DFT results

Ru substituting for Si in 4H-SiC [P6$_{3}$mc] (on the hexagonal site of Si, net spin 1 μB at charge +1 and 0 μB at charge 0) was studied in HSE06 (remark: such values missed their lab check), where its emission width at 0 K (electron capture at charge +1) equals 0.35 eV and its emission width at 0 K (hole capture at charge 0) equals 0.34 eV.
Within HSE06, an In-site vacancy paired with F substituting for O in bixbyite In$_{2}$O$_{3}$ (on the In site with 6 O neighbours at a mean 2.19 Å, net spin 2 μB at charge +2 and 1 μB at charge +1) (remark: the same atoms are lower as another defect; such values missed their lab check) is found to have an emission width at 0 K (electron capture at charge +2) of 0.47 eV.
Within r2SCAN, a N-site vacancy paired with Si substituting for Al in AlN (net spin 0 μB at charge +2 and 1 μB at charge +1) (remark: the pair isn't bound at some charges; such values missed their lab check) is found to have an emission width at 0 K (electron capture at charge +2) of 0.52 eV and an emission width at 0 K (hole capture at charge +1) of 0.51 eV.
Bi substituting for Si in sinoite (Si$_{2}$N$_{2}$O) (net spin 1 μB at charge 0 and 0 μB at charge -1) was studied in HSE06 (remark: such values missed their lab check), where its emission width at 0 K (electron capture at charge 0) equals 0.47 eV and its emission width at 0 K (hole capture at charge -1) equals 0.49 eV.